{"formula": "bare C54-TiSi₂(001) substrate against an amorphous SiO₂ substrate with 4.1 × 10¹⁴ OH/cm²", "case": "initial uptake of MoCl5 after the inhibitor pyridine (100 Pa; a layer with a one-molecule gap in each cell wherever it stays), p_precursor = 10 Pa", "xc": "transition-state theory on r2SCAN+rVV10 (no better than guessing on published processes)", "remark": "this method missed its lab check on sticking probabilities; first steps on ideal surfaces, not a film's selectivity; one patch of a glass that a learned potential made; the slab has a lower form; this approach missed its lab check on selectivity; uptake on SiO2 may be too low; uptake on TiSi2(001) is rough", "log10 of the uptake rate on TiSi₂(001) over that on SiO₂ at 250 °C": 1.0, "log10 of the uptake rate on TiSi₂(001) over that on SiO₂ at 400 °C": 1.8, "log10 of the uptake rate on TiSi₂(001) over that on SiO₂ at 550 °C": 2.2}